| formula | symmetry | functional | result |
|---|---|---|---|
| Y2ScGe2 | P4/mbm | DFT (r2SCAN) | average Bader volume per Y atom 17.4 Å³; average Bader volume per Sc atom 19.0 Å³; average Bader volume per Ge atom 30.4 Å³ |
| rhombohedral intermetallic LaRuIr2Ga4 | #166 | DFT (r2SCAN) | average Bader volume per La atom 22.7 Å³; average Bader volume per Ru atom 15.6 Å³; average Bader volume per Ir atom 22.7 Å³; average Bader volume per Ga atom 13.6 Å³ |
| triclinic C25H30Ag2B2F8N10O2 | #1 | r2SCAN+rVV10 | average Bader volume per F atom 16.4 Å³ |
| tetragonal CdP2 | - | DFT (r2SCAN) | average Bader volume per Cd atom 22.8 Å³; average Bader volume per P atom 23.7 Å³ |
| monoclinic ZrTaS4 (zirconium tantalum sulfide) | #12 | r2SCAN+rVV10 | average Bader volume per Zr atom 12.2 Å³; average Bader volume per Ta atom 12.3 Å³; average Bader volume per S atom 25.3 Å³ |
| orthorhombic La2YCuS5 (lanthanum yttrium copper sulfide) | #62 | DFT (r2SCAN) | average Bader volume per La atom 20.5 Å³; average Bader volume per Y atom 14.2 Å³; average Bader volume per Cu atom 12.9 Å³; average Bader volume per S atom 26.5 Å³ |
| hexagonal intermetallic CaCr2Al9 | #191 | DFT (r2SCAN) | average Bader volume per Ca atom 13.8 Å³; average Bader volume per Cr atom 18.6 Å³; average Bader volume per Al atom 16.6 Å³ |
| tetragonal ZrPd5Si (zirconium palladium silicide) | #123 | DFT (r2SCAN) | average Bader volume per Zr atom 12.4 Å³; average Bader volume per Pd atom 17.3 Å³; average Bader volume per Si atom 10.6 Å³ |
| orthorhombic C4H6MnO6 | #19 | r2SCAN+U+rVV10 | average Bader volume per Mn atom 10.3 Å³; average Bader volume per H atom 4.0 Å³; average Bader volume per C atom 6.2 Å³; average Bader volume per O atom 15.8 Å³ |
| SrCu2Se2 | Pnma | DFT (r2SCAN) | average Bader volume per Sr atom 18.8 Å³; average Bader volume per Cu atom 14.2 Å³; average Bader volume per Se atom 27.4 Å³ |
| tetragonal intermetallic FeCo2Ir | #123 | DFT (r2SCAN) | average Bader volume per Fe atom 10.8 Å³; average Bader volume per Co atom 10.6 Å³; average Bader volume per Ir atom 17.4 Å³ |
| triclinic intermetallic BaAu6Al2Sn2 | #2 | DFT (r2SCAN) | average Bader volume per Ba atom 27.8 Å³; average Bader volume per Au atom 27.9 Å³; average Bader volume per Al atom 7.5 Å³; average Bader volume per Sn atom 24.8 Å³ |
| C36 ThMg2 | P63/mmc | DFT (r2SCAN) | average Bader volume per Th atom 41.9 Å³; average Bader volume per Mg atom 17.0 Å³ |
| Ba3BiFe2O9 | P-3m1 | r2SCAN+U | average Bader volume per Ba atom 21.1 Å³; average Bader volume per Bi atom 12.0 Å³; average Bader volume per Fe atom 7.3 Å³; average Bader volume per O atom 12.6 Å³ |
| rhombohedral intermetallic YCo2Ga | #166 | DFT (r2SCAN) | average Bader volume per Y atom 17.8 Å³; average Bader volume per Co atom 17.5 Å³; average Bader volume per Ga atom 19.3 Å³ |
| PdAlIrO6 | P-31c | DFT (r2SCAN) | average Bader volume per Pd atom 11.5 Å³; average Bader volume per Al atom 3.1 Å³; average Bader volume per Ir atom 10.8 Å³; average Bader volume per O atom 10.7 Å³ |